Calculated properties

Formula, Symmetry, System, Theory, Remark, Smallest nearest-neighbour separation between copper atoms [Å], Shortest Cu–Hf distance [Å], Shortest Cu–N distance [Å], Smallest nearest-neighbour separation between hafnium atoms [Å], Shortest Hf–N distance [Å], Smallest nearest-neighbour separation between nitrogen atoms [Å]
hafnium mononitride (HfN), "Fm3̄m, #225", "randomly distributed substitutional Cu on Hf sites, c = 12.0/100 per lattice site, or 24% relative to Hf sites only", PBEsol, the lattice partly rebuilt itself on relaxing; not fully relaxed, 2.40, 2.62, 1.82, 3.04, 2.00, 2.83